Calculated properties

DFT-PBEsol run on Sn replacing Al at the (211) twin in θ-phase CuAl₂, solute coverage 1.36 atoms/nm² (remark: not checked against measurements; may include another fault beside the boundary) finished: segregation energy from the same sort of site in bulk CuAl2 (negative if bound) (most stable site) = -0.10 eV